DFT results

4-atom Bi cluster on the clean buckled-dimer Si(100)-p(2×2) surface, adsorption only, no surface reaction | HSE06+D3(BJ)//r2SCAN+rVV10 (remark: the same calculation in r2SCAN+rVV10 missed its lab check) | heaped or upright minus flat-lying energy difference: 0.64 eV
amorphous Zr2Al2O7, one Ar atom, at one cell's lowest site, centred 2.15 Å from the nearest atom of the undisturbed glass, closest contact Ar to O 2.60 Å | PBE0-D3(BJ) on r2SCAN+rVV10 geometries (remark: not checked against measurements; a learned potential made the glass) | binding energy of the dissolved species in the host (free gas as zero, negative if bound): 1.26 eV
bulk solid phase of ZnF2 [P42/mnm], etch reaction ZnF2(s) + 2 CH3COOH(g) → Zn(CH3COO)2(g) + 2 HF(g) | rev-vdW-DF2//r2SCAN+rVV10 (remark: only r2SCAN+rVV10 has a lab check's verdict) | ΔE_rxn per atom removed (overall reaction): 1.79 eV
Si4O5N2 layer on the (001) surface of silicon, Si atom (bonded to 1 O at 1.63 Å, 2 N at 1.71 to 1.72 Å and 1 Si at 2.42 Å; 1.4 Å from the defect's centre; 1.0 Å into the amorphous Si4O5N2 from the interface) at an N vacancy (charge 0; spin moment 1 μB; 0.4 Å into the amorphous Si4O5N2 from the interface) in a stack | r2SCAN ΔSCF on HSE06 geometries (remark: atoms' shifts narrowly missed their lab check; one small model of the interface; the mean of any spin-split line; the frozen core made Si's shifts 12% too large in test molecules; includes this model's interface dipole) | Si 2p core-level shift relative to the mean binding energy inside defect-free Si: 2.13 eV
ZrO2 in non-crystalline form, reaction Zr-O + H2S → Zr-SH + H-O of one molecule with one Zr-O bond, for one representative 2.18 Å Zr–O bond, attacked Zr coordinated by 7 O, leaving O by 3 Zr, at 102° and 103° to the breaking bond | r2SCAN on r2SCAN+rVV10 geometries (remark: the same calculation in r2SCAN+rVV10 missed its lab check on reaction energies; a learned potential made the glass; other bonds change too; the search is unsure in glasses with a metal; the attacked bond doesn't fully break) | product-state energy with the free molecule plus empty glass as the zero of energy (negative = more stable): 2.21 eV
In2O3 in non-crystalline form, reaction In-O + NH3 → In-NH2 + H-O of one molecule with one In-O bond, for one 2.24 Å bond chosen as representative, with 6 O around the In under attack and 4 In around the leaving O, at 99°, 100° and 103° to the bond | rev-vdW-DF2 on r2SCAN+rVV10 geometries (remark: barely checked against measurements; a learned potential made the glass; other bonds change too; probably about 0.2 eV too low, to judge by coupled cluster on molecules; the search is unsure in glasses with a metal; the attacked bond doesn't fully break; includes a lasting rearrangement of the glass) | ΔE‡ (relative to the separated gas molecule and glass): 2.99 eV
molybdenum carbide Mo2C [Pbcn], Ir-on-Mo substitution (Ir_Mo), Δμi ≤ 0 and vacancy E_f ≥ 0 as the only bounds on the rich limits, no limits from other compounds | optB86b-vdW on r2SCAN geometries (remark: not checked against measurements) | Ir impurity formation energy in the Mo-rich limit, referenced to bulk Ir: 1.22 eV | Ir impurity formation energy in the C-rich limit, referenced to bulk Ir: 0.94 eV
a 6-atom Mg cluster on bare TiC(100), lowest flat-lying form | r2SCAN+rVV10 | shortest Mg-Mg distance in the cluster: 2.90 Å | minimum distance to surface C atoms: 2.16 Å | net spin magnetization of the cluster by Hirshfeld partitioning: 0.0 Bohr magnetons | E_adh (vs. isolated cluster at its as-adsorbed geometry, positive if bound): 8.68 eV
an α-In2Se3-type monolayer of AlGaSeTe2 (Te-Al-Se-Ga-Te from the bottom), the polar form is the one with its fourfold metal below, in the reversed form with its fourfold metal above, on the polar form's lattice | DFT (PBEsol) (remark: not checked against measurements; the polar form is unstable) | energy of the valence band top measured from the vacuum level above: -4.292 eV | E_CBM − E_vac (top side): -3.582 eV
In-Ga-Zn oxide (amorphous, 3:2:1 metal atomic ratio), O atom (bonded to 3 In; 2.91 Å from the defect) at an O vacancy holding one H (charge -1; as H on metal; the missing O was bonded to 2 In, 1 Ga and 1 Zn; nearest metals Ga at 1.9 Å, Zn at 2.1 Å, In at 2.2 Å, In at 2.4 Å and In at 3.6 Å) | HSE06 on r2SCAN geometries (remark: such values missed their lab check; a learned potential made the glass; it may ionize in a larger cell; metals trap two of the electrons, and in HSE06 such forms are almost never as stable as charge +1) | ¹⁷O QCC (C_Q): 5.73 MHz
a-Ga-Zn-O (cation ratio Ga:Zn = 5:1), Ga atom (bonded to 4 O at 1.81 to 1.88 Å) (the 2nd highest in coupling of 4 such), pristine structure from quench run 6 | HSE06 on r2SCAN geometries (remark: such values missed their lab check; a learned potential made the glass) | ⁷¹Ga quadrupolar coupling constant C_Q: 14.9 MHz
wurtzite ZnO(0001) thin-film capacitor with its top and bottom Cu(111) electrodes shorted together, 8-cation-plane slab, fcc Cu epitaxially strained to the slab, atomically abrupt contacts, no domain walls | LDA on r2SCAN+rVV10 geometries (remark: the same calculation in HSE06 missed its lab check; sensitive to the k-mesh; a band edge is near the Fermi level in r2SCAN+rVV10, so carriers may spill into the film) | φBn at the interface where P points from the electrode into the film: -0.51 eV | Φn (P pointing toward the interface): -0.11 eV | depth of the valence-band maximum below the electrode Fermi level (P away from the interface): 1.26 eV | hole injection barrier at the electrode to which the polarization points: 0.86 eV